Formula & System & Method & Remark & C_Q (e²qQ/h) of ¹⁷O [MHz] \\
\hline
reduced-density amorphous InGaZnO$_4$ (ρ = 5.53 g cm⁻³) & O atom (bonded to 3 In and 1 Ga; 3.01 Å from the defect) at an O vacancy holding one H (charge +1; as H on metal; the missing O was bonded to 4 In; nearest metals In at 2.2 Å, In at 2.3 Å, In at 2.5 Å, In at 2.5 Å and Ga at 3.5 Å) & LAK on r2SCAN geometries & such values missed their lab check; a learned potential made the glass & -2.54 \\